Crystal	measured	Theory	Remark	Result
pyrite-type platinum diarsenide (100) deposited on rhombohedral RbSmO2 (0001)	-	r2SCAN+rVV10 with HSE06 band edges	4f levels left out	valence band offset (PtAs2 relative to RbSmO2) 0.33 eV
cubic gallium nitride (111)A deposited on silicon carbide (111)B [F-43m], fit 3	the interface of GaN with SiC: valence band offset = 0.48 eV (in size, (0001) face, type II, capacitance-voltage); the interface of SiC with GaN: conduction band offset = 0.62 eV (in size, on 6H-SiC, type-II)	r2SCAN+rVV10 with dielectric-dependent hybrid r2SCAN band edges	not checked against measurements	valence band offset (GaN relative to SiC) -0.36 eV; conduction band offset (GaN relative to SiC) 0.54 eV
Amm2 BaTiO3(100) on P4/nmm LiOH(001)	-	r2SCAN+rVV10 with HSE06 band edges	-	valence band offset (BaTiO3 relative to LiOH) 0.77 eV; conduction band offset (BaTiO3 relative to LiOH) -1.90 eV
rhombohedral Ge4As2Te7 (0001) deposited on cubic lead telluride (111)	-	r2SCAN+rVV10 with HSE06 band edges	this method missed its lab check	valence band offset (Ge4As2Te7 relative to PbTe) 0.07 eV; conduction band offset (Ge4As2Te7 relative to PbTe) -0.01 eV
tetragonal Bi2OS2 (001) deposited on trigonal tin diselenide (0001)	-	r2SCAN+rVV10 with HSE06 band edges	-	valence band offset (Bi2OS2 relative to SnSe2) 0.96 eV; conduction band offset (Bi2OS2 relative to SnSe2) 0.37 eV
P-3m1 Pr2O2S(0001) on R-3m Bi2Te3(0001)	-	r2SCAN+rVV10 with HSE06 band edges	4f levels left out	valence band offset (Pr2O2S relative to Bi2Te3) -0.58 eV; conduction band offset (Pr2O2S relative to Bi2Te3) 3.21 eV
tetragonal barium titanate (210) deposited on orthorhombic tin monosulfide (100)	-	r2SCAN+rVV10 with HSE06 band edges	-	valence band offset (BaTiO3 relative to SnS) -2.59 eV; conduction band offset (BaTiO3 relative to SnS) -0.44 eV
cubic cesium hydride (100) deposited on monoclinic boron carbide (010)	-	r2SCAN+rVV10 with HSE06 band edges	-	valence band offset (CsH relative to B4C) 0.54 eV; conduction band offset (CsH relative to B4C) -0.02 eV
rhombohedral barium titanate (11-20) deposited on B1 cadmium oxide (100)	-	r2SCAN+rVV10 with HSE06 band edges	-	valence band offset (BaTiO3 relative to CdO) -0.31 eV; conduction band offset (BaTiO3 relative to CdO) 2.47 eV
cubic mercuric fluoride (100) deposited on pyrite-type platinum diarsenide (100)	-	r2SCAN+rVV10 with HSE06 band edges	-	valence band offset (HgF2 relative to PtAs2) -1.74 eV; conduction band offset (HgF2 relative to PtAs2) 0.10 eV
I-42d ZnGeP2(101) on I-42d CuAlS2(101), fit 2	-	r2SCAN+rVV10 with dielectric-dependent hybrid r2SCAN band edges	this method missed its lab check	valence band offset (ZnGeP2 relative to CuAlS2) 0.87 eV; conduction band offset (ZnGeP2 relative to CuAlS2) -0.68 eV
Pnnm FeSe2(101) on P4/nmm CaHI(001)	-	r2SCAN+rVV10 with HSE06 band edges	-	valence band offset (FeSe2 relative to CaHI) 1.56 eV; conduction band offset (FeSe2 relative to CaHI) -0.80 eV
cubic lead titanate (100) deposited on cubic perovskite potassium magnesium hydride (100)	-	r2SCAN+rVV10 with HSE06 band edges	-	valence band offset (PbTiO3 relative to KMgH3) -0.50 eV; conduction band offset (PbTiO3 relative to KMgH3) -1.42 eV
Pnnm FeSe2(010) on P41212 SiO2(100)	-	r2SCAN+rVV10 with HSE06 band edges	-	valence band offset (FeSe2 relative to SiO2) 3.53 eV; conduction band offset (FeSe2 relative to SiO2) -2.47 eV
tetragonal PZT 50/50 (110) [perovskite (100)] deposited on B1 lithium fluoride (100)	-	r2SCAN+rVV10 with HSE06 band edges	-	valence band offset (Pb2ZrTiO6 relative to LiF) 3.65 eV; conduction band offset (Pb2ZrTiO6 relative to LiF) -5.09 eV
P-4m2 InGaSb2(100) [zincblende (110)] on Immm LiC(112)	-	r2SCAN+rVV10 with HSE06 band edges	-	valence band offset (InGaSb2 relative to LiC) 3.73 eV; conduction band offset (InGaSb2 relative to LiC) -0.83 eV
cubic gallium antimonide (110) deposited on rhombohedral germanium telluride (11-20)	-	r2SCAN+rVV10 with HSE06 band edges	this method missed its lab check	valence band offset (GaSb relative to GeTe) -0.04 eV; conduction band offset (GaSb relative to GeTe) -0.03 eV
tetragonal barium titanate (210) deposited on chalcopyrite silver aluminum telluride (110)	-	r2SCAN+rVV10 with HSE06 band edges	-	valence band offset (BaTiO3 relative to AgAlTe2) -2.24 eV; conduction band offset (BaTiO3 relative to AgAlTe2) -0.92 eV
I-42d ZnGeAs2(100) on P-4m2 Si3Ge(110) [diamond structure (100)], fit 3	-	r2SCAN+rVV10 with dielectric-dependent hybrid r2SCAN band edges	not checked against measurements	valence band offset (ZnGeAs2 relative to Si3Ge) 0.28 eV; conduction band offset (ZnGeAs2 relative to Si3Ge) 0.46 eV
rhombohedral indium monoselenide (0001) deposited on orthorhombic BaCu2S2 (101)	-	r2SCAN+rVV10 with HSE06 band edges	-	valence band offset (InSe relative to BaCu2S2) -0.91 eV; conduction band offset (InSe relative to BaCu2S2) -1.82 eV
C2/m BiSe2(100) on I41/a BaWO4(001)	-	r2SCAN+rVV10 with HSE06 band edges	-	valence band offset (BiSe2 relative to BaWO4) 3.35 eV; conduction band offset (BiSe2 relative to BaWO4) -2.17 eV
Fd-3m ZnGa2O4(100) on P4/nmm TmOI(001)	-	r2SCAN+rVV10 with HSE06 band edges	4f levels left out; this method missed its lab check	valence band offset (ZnGa2O4 relative to TmOI) -0.41 eV; conduction band offset (ZnGa2O4 relative to TmOI) 0.00 eV
cubic gallium nitride (110) deposited on skutterudite iridium triantimonide (110)	-	r2SCAN+rVV10 with HSE06 band edges	-	valence band offset (GaN relative to IrSb3) -1.88 eV; conduction band offset (GaN relative to IrSb3) 0.43 eV
orthorhombic thallium fluoride (100) deposited on silica (100) [I-42d]	-	r2SCAN+rVV10 with HSE06 band edges	-	valence band offset (TlF relative to SiO2) 3.70 eV; conduction band offset (TlF relative to SiO2) -0.69 eV
tetragonal AlInAs2 (001) [zincblende (100)] deposited on tetragonal BaHfN2 (001)	-	r2SCAN+rVV10 with HSE06 band edges	this method missed its lab check	valence band offset (AlInAs2 relative to BaHfN2) 0.74 eV; conduction band offset (AlInAs2 relative to BaHfN2) 0.00 eV
cubic gallium arsenide (100) deposited on cubic copper(I) bromide (100), fit 2	the interface of GaAs with CuBr: valence band offset = 0.85 eV (GaAs's edge is the higher, photoemission)	r2SCAN+rVV10 with HSE06 band edges	not checked against measurements	valence band offset (GaAs relative to CuBr) 0.09 eV
rhombohedral germanium telluride (11-20) deposited on cubic ScNiBi (110)	-	r2SCAN+rVV10 with HSE06 band edges	this method missed its lab check	valence band offset (GeTe relative to ScNiBi) -0.37 eV
F-43m GaP(100) on P-4m2 AlInAs2(001) [zincblende (100)]	-	r2SCAN+rVV10 with HSE06 band edges	this method missed its lab check	valence band offset (GaP relative to AlInAs2) -0.01 eV
F-43m ZnS(111)A on R-3m YOF(0001)	-	r2SCAN+rVV10 with HSE06 band edges	-	valence band offset (ZnS relative to YOF) 2.09 eV; conduction band offset (ZnS relative to YOF) -1.16 eV
rhombohedral NaErS2 (0001) deposited on hexagonal zinc sulfide (0001)A [4H polytype]	-	r2SCAN+rVV10 with HSE06 band edges	4f levels left out	valence band offset (NaErS2 relative to ZnS) -0.16 eV; conduction band offset (NaErS2 relative to ZnS) -0.47 eV
tetragonal zinc tin arsenide (100) deposited on tetragonal AlInAs2 (001) [zincblende (100)], fit 3	-	HSE06	not checked against measurements	valence band offset (ZnSnAs2 relative to AlInAs2) 0.29 eV
I-42d AgInS2(101) on I-42d ZnSnAs2(101), fit 2	-	r2SCAN+rVV10 with dielectric-dependent hybrid r2SCAN band edges	this method missed its lab check	valence band offset (AgInS2 relative to ZnSnAs2) -0.76 eV; conduction band offset (AgInS2 relative to ZnSnAs2) 0.37 eV